DFT results

1. Hf1 O2(1 0 0) (P4$_{2}$/nmc), 9.0 Å thick: PBE electron affinity 1.95 eV; vs lab value: Hf1 O2 (phase not stated): electron affinity = 2.5 eV
2. Li4BaP2 (I41/amd), (110) surface, 8.2 Å film: PBEsol surface energy per unit area 0.79 J/m2
3. Ga5P4As (R3m), (11-20) surface, 7.8 Å film: PBEsol ionization potential 5.28 eV
4. In3PAsSb (Cm): r2SCAN ΔH$_{f}$ -0.31 eV/atom
5. Co1 Ni3 Si8 (Cmmm), neutral silicon monovacancy (next to 4 Ni), 24-atom cell, μ$_{i}$ = μ$_{i}$(pure element): PBE (remark: doubtful: it includes the strain energy of another functional's geometry) formation energy 1.18 eV
6. Cs1 Hg2 (Fd$\bar{3}$m), barium-for-cesium substitution, 1-in-8 replacement: PET-OMAD-S (machine-learned potential) substitution energy -0.45 eV
7. Ni6CuAg2In3 (P-6m2): PBEsol ρ$_{calc}$ 8.740 g/cm3, mean nearest-neighbor separation 2.520 Å, cell parameter a 4.998 Å, lattice parameter c 8.572 Å, mean nearest-neighbour (NN) distance of silver for a coordination number of 13 2.900 Å, mean nearest-neighbour (NN) distance of copper for a coordination number of 13 2.830 Å
8. Al1 In1 N2(11$\bar{2}$0) (P3m1), 6.7 Å thick: PBE mean nearest-neighbor separation 1.915 Å, film thickness measured between the outermost atomic centers 5.364 Å, smallest interatomic separation 1.817 Å